DFT results

Compound, Symmetry, Case, Method, Remark, γ_surf [J/m2], experimental value
zirconium dioxide (ZrO2), "P42/nmc, #137", "(100) surface, 3.6 Å film", MACE-MPA-0+D3(BJ) (machine-learned potential), -, 1.16, "ZrO2 (tetragonal, P42/nmc): mean surface energy = 0.9 J/m² (powder, nanostructure, surface enthalpy, nanocrystalline, area from XRD crystallite size, oxide melt solution calorimetry)"
InGaAlAs3, "Imm2, #44", "(010) surface, 10.4 Å film", DFT (PBE), -, 0.57, -
ordered Hf0.5Zr0.5O2, "P21/m, #11", "(010) surface, 7.1 Å film", r2SCAN+rVV10, doubtful: it includes the strain energy of another functional's geometry, 1.50, -
LiC, "Immm, #71", "(100) surface, 5.4 Å film", LAK, doubtful: it includes the strain energy of another functional's geometry, 0.60, -
W3Ge2Si4, "C2/m, #12", "(010) surface, 6.8 Å film", DFT (PBE), doubtful: it includes the strain energy of another functional's geometry, 2.09, -
Na3Li3Cl4I2, "P2/m, #10", "(110) surface, 6.9 Å film", DFT (PBE), doubtful: it includes the strain energy of another functional's geometry, 0.16, -
C54 titanium disilicide, "Fddd, #70", "(001) surface, 17.0 Å film", DFT (PBE), doubtful: it includes the strain energy of another functional's geometry, 1.91, -
CuPt-type In0.5Ga0.5As, -, "(11-20) surface, 6.3 Å film", MACE-MPA-0 (machine-learned potential), -, 0.48, -
Sn2PbSi, "R3m, #160", "(11-20) surface, 6.7 Å film", PET-OMat-S (machine-learned potential), -, 0.51, -
MoCoSi, "F-43m, #216", "(110) surface, 7.8 Å film", PET-OMat-S (machine-learned potential), -, 1.88, -
α-NaFeO2-type SrHfN2, R-3m, "(11-20) surface, 4.9 Å film", PET-MAD-S 1.6 (machine-learned potential), -, 2.02, -
niobium metal (Nb), "Im-3m, #229", "(001) surface, 9.9 Å film", rev-vdW-DF2, doubtful: it includes the strain energy of another functional's geometry, 2.61, "Nb (Im-3m): mean surface energy = 2.1 J/m² (high temperature, printed temperature unit doubtful)"
AlN, Fm-3m, "(001) surface, 4.0 Å film", MACE-MPA-0+D3(BJ) (machine-learned potential), -, 1.86, -
PtPdSi2, "Pmc21, #26", "(010) surface, 17.8 Å film", DFT (PBE), doubtful: it includes the strain energy of another functional's geometry, 1.96, -
Pb3SSeTe, "P3m1, #156", "(11-20) surface, 4.3 Å film", DFT (PBEsol), doubtful: it includes the strain energy of another functional's geometry, 0.27, -
sodium bismuth sulfide (NaBiS2), "R-3m, #166", "(11-20) surface, 6.1 Å film", revPBE, doubtful: it includes the strain energy of another functional's geometry, 0.54, -